First-principles data

Formula	Symmetry	Functional	Log moment slope with log volume	Hydrostatic bulk modulus [GPa]
CaFeNiGe2	I-4m2	DFT-r2SCAN	0.75	90.4
Sc6CoAl2	P-62m	DFT-r2SCAN	0.54	73.6
Co3Ni	P21/m	DFT-r2SCAN	0.58	223
LiFe(AsO4)(OH)	P-1	r2SCAN+U	0.03	81.2
Ti3VRh2	P4/mmm	DFT-r2SCAN	3.20	174
Ag5Co3F12	P-62m	r2SCAN+U	0.00	66.7
FeNiRh2	P4/mmm	DFT-r2SCAN	1.58	208
Sr3Rh2	Cmmm	DFT-r2SCAN	-0.32	32.1
Zr4MnNi	I422	DFT-r2SCAN	1.96	103
Sc7Mg2	P-31m	DFT-r2SCAN	1.12	51.4
Ca2Ni	C2/m	r2SCAN+rVV10	17.8	24.0
Zr2CrCoIr2Al2	P-4m2	DFT-r2SCAN	1.12	169